DFT results

Nb2Mn3Co [P63/mmc], (10-10) surface by r²SCAN -> surface energy σ 2.31 J m⁻²
NbRbOI4 [C2], (31-1) surface plane by r²SCAN -> surface energy σ 0.11 J m⁻²
Hg3Mg8SrS12 [P1], (1-34) surface plane by r²SCAN -> surface energy σ 0.53 J m⁻²
K4Hf5O12 [P-3m1], (11-22) surface by r2SCAN+rVV10 -> surface energy σ 1.27 J m⁻²
Sn2AuPd [P-3m1], (11-20) surface plane by RPBE -> surface energy σ 0.62 J m⁻²
HfGe [Pnma], (211) surface plane by GGA-PBEsol -> surface energy σ 1.62 J m⁻²
HgMg4 [I4/m], (310) surface plane by r²SCAN -> surface energy σ 0.74 J m⁻²
Rh4FeSi2 [R-3m], (01-18) surface plane by r²SCAN -> surface energy σ 2.00 J m⁻²
CaPdCu [Imma], (103) surface by r²SCAN -> surface energy σ 1.10 J m⁻²
Ti2CrRh [P4/mmm], (101) surface by r²SCAN -> surface energy σ 2.40 J m⁻²
BiLa3O2 [I4/mmm], (110) surface plane by r²SCAN -> surface energy σ 0.69 J m⁻²
ZnCuAgSiTeS3 [P1], (010) surface plane by r²SCAN -> surface energy σ 0.41 J m⁻²